First-principles data

1. bare InAs(001)-β2(2×4), reaction Zn(C2H5)2(g) → ZnC2H5* + C2H5* (dissociative adsorption; ZnC2H5 goes to the As atom and C2H5 to the In atom) at a threefold atom at the trench's edge and the dimer atom that it bears (bare In and bare As), 2.96 nm² surface cell: transition-state theory on HSE06-D3(BJ)//r2SCAN+rVV10 (remark: r2SCAN+rVV10 missed its lab check on barriers) log10 k (s⁻¹) for barrier crossing from the adsorbed state, 400 °C 8.8, log10 k (s⁻¹) for barrier crossing from the adsorbed state, 550 °C 9.4, log10 k (s⁻¹) for barrier crossing from the adsorbed state, 700 °C 9.8
2. α-cristobalite SiO₂(101) slab with 4.9 single Si–OH groups per square nanometer of surface, reaction O-AlMe(OH)* + H2O → O-Al(OH)2* + CH4 (co-reactant's ligand exchange; following O-H* + AlMe3 → O-AlMe2* + CH4 and then O-AlMe2* + H2O → O-AlMe(OH)* + CH4; the grafted Al is bonded to one O and one OH of the surface), 1.63 nm² supercell: transition-state theory on HSE06-D3(BJ)//r2SCAN+rVV10 (remark: r2SCAN+rVV10 missed its lab check on barriers) log10 k for the surface reaction of the adsorbed reactant (k in s⁻¹, 400 °C) 3.2